* polar orthorhombic (Pca21) ZrO2 with V on 12.5% of the cation sites and compensating vacancies on 3.12% of the cation sites, stress-free, one quasi-random Zr27V4O64 cell: r²SCAN+rVV10 (remark: not checked against measurements) calculated band gap (counting any defect levels) 2.41 eV
* orthorhombic antipolar Hf0.5Zr0.5O2 (space group No. 61, Pbca) containing yttrium on 9.38% and phosphorus on 9.38% of its cation sites, cell and ions relaxed to zero stress, single Hf13Zr13Y3P3O64 SQS cell: HSE06 on r²SCAN+rVV10 geometries (remark: not checked against measurements) calculated band gap (counting any defect levels) 5.14 eV
* α-PbO2-type polymorph of TiO2 with 2 substitutional Lu (Ti site) and 1 O vacancy per 16 TiO2 units, most favorable arrangement found, P1 symmetry, no external stress: HSE06 on r²SCAN+rVV10 geometries (remark: not checked against measurements; the α-PbO2-type cell is partly reconstructed; the α-PbO2-type cell's phonons weren't tested; 4f levels left out) calculated band gap 4.18 eV
* antipolar o-HfO2 (Pbca) with 6.25% Y cation substitution compensated by 1.56% vacancies on the O sublattice, cell and ions relaxed to zero stress, single Hf30Y2O63 SQS cell: HSE06 on r²SCAN+rVV10 geometries (remark: not checked against measurements) calculated band gap (counting any defect levels) 5.49 eV